DFT results

RuCuAl<sub>2</sub> (P4/mmm, no. 123), -3% (100) biaxial strain | PET-OMat-S (machine-learned potential) | energy relative to the unstrained cell: 19.92 meV/atom | mean in-plane stress, positive in tension: -8.177 GPa
β-Ag<sub>2</sub>HgI<sub>4</sub>, +2.4% (001) biaxial strain | PET-OMat-S (machine-learned potential) | energy relative to the unstrained cell: 1.951 meV/atom | mean in-plane stress, positive in tension: 0.307 GPa
alpha-GeTe (R3m), +1.5% uniaxial strain along [11-20] | GGA-PBEsol | energy relative to the unstrained cell: 1.352 meV/atom | uniaxial stress, positive in tension: 1.143 GPa
clinopyroxene MgGeO<sub>3</sub>, +1.2% [001] uniaxial strain | rigid-ion Morse (force field) | energy relative to the unstrained cell: -0.383 meV/atom | uniaxial stress, positive in tension: -1.747 GPa
CuPt-ordered Ga<sub>0.5</sub>Al<sub>0.5</sub>As, uniaxial ε_[0001] = +3%, ε<sub>⊥</sub> = 0 | CHGNet 0.3.0 (machine-learned potential) | energy relative to the unstrained cell: 4.637 meV/atom | uniaxial stress, positive in tension: 2.052 GPa
SiO<sub>2</sub> (Pna2<sub>1</sub>, no. 33), +0.8% [001] uniaxial strain | GGA-PBEsol | energy relative to the unstrained cell: 0.172 meV/atom | uniaxial stress, positive in tension: 0.486 GPa
CrTiNbN3 (P-3m1), +1.2% uniaxial strain along [0001] | PET-OMat-S (machine-learned potential) | energy relative to the unstrained cell: 0.777 meV/atom | uniaxial stress, positive in tension: 2.196 GPa
MgCd<sub>2</sub>S<sub>3</sub> (P6<sub>3</sub>mc, no. 186), +2% (10-10) biaxial strain | PET-MAD-S 1.6 (machine-learned potential) | energy relative to the unstrained cell: 4.727 meV/atom | mean in-plane stress, positive in tension: 1.566 GPa